DFT (r2SCAN) run on Cd2P3Cl in C2/c, no. 15, at 300 K finished: median free path (heat carriers) = 27 nm, median speed (heat carriers) = 1.9 km/s, median lifetime (heat carriers) = 13 ps
r2SCAN+rVV10 run on WMo2Se6 in P-6m2, no. 187 finished: computed least direct gap with spin-orbit coupling = 1.13 eV
DFT (r2SCAN) run on Ta2V3Si in P63/mmc finished: resistivity rise at 300 K = 0.38 % per K, resistivity at 77 K = 9.9 μΩ cm, resistivity of 8nm wire along best of three axes at 300 K = 59 μΩ cm, current weighted mean free path at 300 K = 2.0 nm, Drude lifetime at 300 K = 5.6 fs, electronic thermal conductivity by Wiedemann Franz at 300 K = 9.9 W/(m K)
DFT (r2SCAN) run on LaCrS3 in Pnma, no. 62 finished: isochoric specific heat at 298 K = 0.394 J/(g K)
DFT (r2SCAN) run on LaY7O12 in I212121, no. 24, at 600 K finished: frequency below which heat is carried in 100 nm grains (50%) = 64 cm-1, frequency below which heat is carried in 100 nm grains (90%) = 163 cm-1
DFT (r2SCAN) run on calcium zirconium trioxide (CaZrO3) in Cmcm, no. 63, at 300 K finished: lattice thermal conductivity within one 100 nm grain (a) = 9.8 W/(m K), lattice thermal conductivity within one 100 nm grain (b) = 2.7 W/(m K), lattice thermal conductivity within one 100 nm grain (c) = 4.6 W/(m K)
PBEsol + spin-orbit coupling run on NbW6Mo in P4/mmm, no. 123 finished: resistivity at 300 K = 6 μΩ cm
PBEsol + spin-orbit coupling run on HfRh3Zn2 in P-3m1 finished: superconducting temperature at other mu star (0.10) = 0.00 K, superconducting temperature at other mu star (0.16) = 0.00 K
r2SCAN + spin-orbit coupling run on CoPdP in P4/nmm, no. 129 (remark: The undoped crystal's own electrons and holes change the coefficient by 10 μV/K or more up to 10²¹ per cm³ at 300 K, up to 10²¹ at 600 K and up to 10²¹ at 900 K, and the second set's often at heavier doping and lower temperature too. Those values, of which some even have their sign reversed, hang on the overlap, and on giving electrons and holes the same relaxation time. r2SCAN can close a real gap. HSE06 gives these bands no gap) finished: undoped Seebeck coefficient (300 K) = -29 μV/K, undoped Seebeck coefficient (600 K) = -37 μV/K, undoped Seebeck coefficient (900 K) = -32 μV/K
DFT (r2SCAN) run on CrBAsO in Pmc21, no. 26 finished: volume = 12 Å³ per atom
r2SCAN + spin-orbit coupling run on SnTa3S6 in P63/mcm, no. 193, p-type transport (remark: The undoped crystal's own electrons and holes change the coefficient by 10 μV/K or more up to 10²¹ per cm³ at 300 K, up to 10²¹ at 600 K and up to 10²¹ at 900 K, and the second set's often at heavier doping and lower temperature too. Those values hang on the overlap, and on giving electrons and holes the same relaxation time. r2SCAN can close a real gap. HSE06 gives these bands no gap) finished: Seebeck coefficient at 300 K (doping 1e+18 per cm³) = 12 μV/K, Seebeck coefficient at 300 K (doping 1e+19 per cm³) = 12 μV/K, Seebeck coefficient at 300 K (doping 1e+20 per cm³) = 11 μV/K, Seebeck coefficient at 300 K (doping 1e+21 per cm³) = 9 μV/K
DFT (r2SCAN) run on wurtzite aluminium nitride finished: mean linear thermal expansion (1000 K) = 5.7 ppm/K, mean linear thermal expansion (1300 K) = 5.9 ppm/K
DFT (r2SCAN) run on beryllium diphosphide (BeP2) in P21/c, no. 14 finished: strongest infrared line = 617 cm-1, strongest infrared line's intensity = 81.4 km/mol, total infrared intensity = 280 km/mol, highest polar longitudinal frequency = 665 cm-1
r2SCAN + spin-orbit coupling run on CuGaSe2 in P3m1, holes (remark: The undoped crystal's own electrons and holes change the coefficient by 10 μV/K or more up to 10²⁰ per cm³ at 300 K, up to 10²¹ at 600 K and up to 10²¹ at 900 K, and the second set's often at heavier doping and lower temperature too. Those values, of which some even have their sign reversed, hang on the overlap, and on giving electrons and holes the same relaxation time. r2SCAN can close a real gap. HSE06 gives these bands no gap) finished: Seebeck coefficient at 900 K (doping 1e+18 per cm³) = -29 μV/K, Seebeck coefficient at 900 K (doping 1e+19 per cm³) = -28 μV/K, Seebeck coefficient at 900 K (doping 1e+20 per cm³) = -17 μV/K, Seebeck coefficient at 900 K (doping 1e+21 per cm³) = 61 μV/K
r2SCAN+rVV10 run on TlErTe2 in R-3m, no. 166 (remark: without LO-TO splitting) finished: top optical phonon = 143 cm⁻¹
r2SCAN + spin-orbit coupling run on Rb2GeSe3 in C2/m, no. 12, p-type transport finished: Seebeck coefficient at 300 K (doping 1e+18 per cm³) = 634 μV/K, Seebeck coefficient at 300 K (doping 1e+19 per cm³) = 437 μV/K, Seebeck coefficient at 300 K (doping 1e+20 per cm³) = 251 μV/K, Seebeck coefficient at 300 K (doping 1e+21 per cm³) = 104 μV/K
DFT (r2SCAN) run on Lu2Si2O7 in P43212 (remark: without LO-TO splitting) finished: top optical phonon = 1056 cm⁻¹
HSE06 + spin-orbit coupling run on InAlSe2 in I4/mcm, no. 140, negative charge carriers (e⁻) finished: Seebeck coefficient at 300 K (doping 1e+18 per cm³) = 2 μV/K, Seebeck coefficient at 300 K (doping 1e+19 per cm³) = 2 μV/K, Seebeck coefficient at 300 K (doping 1e+20 per cm³) = -10 μV/K
r2SCAN + spin-orbit coupling run on CuTaO3 in C2/m, no. 12, p-type transport (remark: The undoped crystal's own electrons and holes change the coefficient by 10 μV/K or more up to 10¹⁸ per cm³ at 900 K, and the second set's often at heavier doping and lower temperature too. Those values hang on the gap, and on giving electrons and holes the same relaxation time. r2SCAN usually makes a gap too narrow. HSE06 gives these bands a gap of 2.84 eV; The holes are so heavy that they may hop rather than move in bands, which the calculation assumes) finished: Seebeck coefficient at 900 K (doping 1e+18 per cm³) = 830 μV/K, Seebeck coefficient at 900 K (doping 1e+19 per cm³) = 651 μV/K, Seebeck coefficient at 900 K (doping 1e+20 per cm³) = 452 μV/K, Seebeck coefficient at 900 K (doping 1e+21 per cm³) = 251 μV/K
r2SCAN + spin-orbit coupling run on MgZnSnF6 in P312, electrons finished: Seebeck coefficient at 600 K (doping 1e+18 per cm³) = -532 μV/K, Seebeck coefficient at 600 K (doping 1e+19 per cm³) = -336 μV/K, Seebeck coefficient at 600 K (doping 1e+20 per cm³) = -160 μV/K, Seebeck coefficient at 600 K (doping 1e+21 per cm³) = -92 μV/K
hybrid DFT (HSE06) run on Ag2SiS3 in C2/c finished: electronic permittivity = 5.94, refractive index = 2.44, birefringence = 0.309, reflectance below the gap = 0.175, electronic polarisability = 19.0 Å³ per formula unit
r2SCAN+rVV10 run on Ba5P2O2 in Ima2, no. 46, at 300 K finished: lattice thermal conductivity (a) = 0.53 W/(m K), lattice thermal conductivity (b) = 0.90 W/(m K), lattice thermal conductivity (c) = 0.87 W/(m K)
r2SCAN + spin-orbit coupling run on Sc3GaC in Pm-3m, no. 221 (remark: The undoped crystal's own electrons and holes change the coefficient by 10 μV/K or more up to 10²⁰ per cm³ at 300 K, up to 10²⁰ at 600 K and up to 10²¹ at 900 K, and the second set's often at heavier doping and lower temperature too. Those values, of which some even have their sign reversed, hang on the overlap, and on giving electrons and holes the same relaxation time. r2SCAN can close a real gap. HSE06 gives these bands no gap) finished: undoped carriers of each sign (300 K) = 8.5e+19 per cm³, undoped carriers of each sign (600 K) = 1.6e+20 per cm³, undoped carriers of each sign (900 K) = 2.9e+20 per cm³
r2SCAN + spin-orbit coupling run on Sr2Zr3O8 in C2/m, holes finished: Seebeck coefficient at 300 K (doping 1e+18 per cm³) = 685 μV/K, Seebeck coefficient at 300 K (doping 1e+19 per cm³) = 487 μV/K, Seebeck coefficient at 300 K (doping 1e+20 per cm³) = 292 μV/K, Seebeck coefficient at 300 K (doping 1e+21 per cm³) = 122 μV/K